According to LDA, CaBrCl (P2/m) (remark: doubtful: it includes the strain energy of another functional's geometry) has a mixing energy relative to CaBr2 and CaCl2 in the Pnnm structure of 4.827 meV atom⁻¹.